We ran MS-PBEl on a neutral indium self-interstitial in In$_{7}$Sn$_{2}$ (#162) (in the indium-rich limit, using a cell of 27 atoms) (remark: doubtful: it includes the strain energy of another functional's geometry) and found that its defect formation energy is 1.56 eV.
When a nitrogen substitutional on oxygen (site 1 of 4) in Ba$_{2}$SrCr$_{2}$O$_{8}$ (#160) (1/16 substitution) is calculated with r²SCAN, the lattice constant a is 5.678 Å, the lattice constant c is 21.00 Å, the mean distance from the doped site to its nearest neighbour is 1.605 Å and the change in volume per atom is 0.093 %.
When a zirconium substitutional on vanadium in BaMgAg$_{2}$V$_{2}$O$_{8}$ (#147) (with 25% zirconium) is calculated with SOGGA, the calculated widest gap near the Fermi level is 2.155 eV and the calculated gap between filled and empty levels is 0.000 eV.
When a neutral aluminum-on-sodium antisite defect in tetragonal NaAlH$_{4}$ (60-atom simulation cell, with respect to the elemental phases) is calculated with PET-OMat-S (machine-learned potential), the defect formation energy is 2.78 eV.
When Ti2MnFePt2Ga2 (P-4m2) is calculated with r²SCAN, the density of states within about 0.4 eV of the Fermi level is 0.701 states/eV per atom, the spin polarisation near the Fermi level is -25.89 % and the largest spin moment on one atom is 3.750 μB.
We ran PBEsol+DMFT on a strontium substitutional on barium in BaLaTi$_{2}$O$_{6}$ (#123) (1/4 substitution) and found that its largest lasting moment of a d shell in the paramagnet is 0.175 μB and its largest instantaneous moment of a d shell is 1.260 μB.
Measurements on IrAsTe (pyrite type, Pa-3) find a density of 11.19 g/cm³ (298 K, X-ray density). When IrAsTe (#29) is calculated with HSE06, the lattice constant a is 6.167 Å, the lattice constant b is 6.175 Å, the lattice constant c is 6.168 Å, the density is 11.16 g/cm³, the mean distance to the nearest neighbour is 2.523 Å and the mean distance from As to its 4 nearest neighbours is 2.519 Å.
We ran PBEsol+DMFT on CoNiSnSb (#51) and found that its largest lasting moment of a d shell in the paramagnet is 0.180 μB, its largest instantaneous moment of a d shell is 1.372 μB and its mass enhancement of the quasiparticles is 1.334.
We ran r²SCAN+SOC on S substituting for Sb in Ga4SnSb2Se (I-42m) (1 in 8) (remark: doubtful: it includes the strain energy of another functional's geometry) and found that its substitution energy is -0.02 eV.
When a neutral ruthenium monovacancy (site 7 of 7) in MoRu$_{7}$Co$_{2}$ (#8) (30-atom simulation cell, with respect to the elemental phases) is calculated with LDA (remark: doubtful: it includes the strain energy of another functional's geometry), the defect formation energy is 2.89 eV.
We ran r²SCAN+D3(BJ) on In$_{3}$GaTeSe$_{3}$ (#8) and found that its lattice constant a is 6.985 Å, its lattice constant b is 4.033 Å and its lattice constant c is 33.92 Å.
When Na$_{3}$Sr$_{3}$La$_{3}$O$_{2}$F$_{16}$ (#1) (middle pair) is calculated with HISS (remark: doubtful), the calculated widest gap near the Fermi level is 4.938 eV.
When the YFeB (101) surface (#129) (12.7-Å-thick slab) is calculated with HSE06, the density of states within about 0.2 eV of the Fermi level is 0.302 states/eV per atom, the spin polarisation near the Fermi level is -15.19 % and the largest spin moment on one atom is 2.347 μB.
We ran rVV10 on a rhenium substitutional on niobium in 1T-NbSe$_{2}$ (#164) (1/9 substitution) and found that its substitution energy is 1.48 eV.
When a silicon substitutional on gallium (site 1 of 2) in MnRu$_{4}$FeGa$_{2}$ (#123) (1/8 substitution) is calculated with PBEsol+DMFT, the largest lasting moment of a d shell in the paramagnet is 3.109 μB and the largest instantaneous moment of a d shell is 3.378 μB.
When Nb$_{7}$Rh (#166) is calculated with r²SCAN, the lattice constant a is 9.272 Å and the lattice constant c is 11.20 Å.
We ran r²SCAN on a platinum substitutional on nickel in NiAg$_{2}$CuO$_{4}$ (#10) (1/4 substitution) (remark: doubtful: the cell isn't fully relaxed) and found that its substitution energy is 0.80 eV.
We ran WC on C substituting for O in β-PbO2 (P42/mnm) (1 in 16) and found that its substitution energy is 6.58 eV.
When Pt$_{6}$Ga$_{8}$Si (#148) is calculated with HSEsol, the density of states within about 0.4 eV of the Fermi level is 0.182 states/eV per atom.
When Al substituting for Zn (site 1 of 4) in Ti3NbZn8 (P3m1) (1 in 24) is calculated with MACE-MPA-0 (machine-learned potential), the substitution energy is -0.42 eV.
When the VW$_{5}$Mo$_{6}$ (001) surface (#71) (13.3-Å-thick slab) is calculated with HISS, the density of states within about 0.2 eV of the Fermi level is 0.473 states/eV per atom.
When Y$_{6}$Bi$_{5}$Te (#12) is calculated with HSE06, the calculated band gap is 0.00 eV.
When Ni$_{2}$Se$_{3}$ (#167) is calculated with HSE06, the density of states within about 0.4 eV of the Fermi level is 0.433 states/eV per atom.
When the RuPdP (110) surface (#216) (7.8-Å-thick slab) is calculated with SCAN+rVV10, the density of states within about 0.2 eV of the Fermi level is 0.542 states/eV per atom.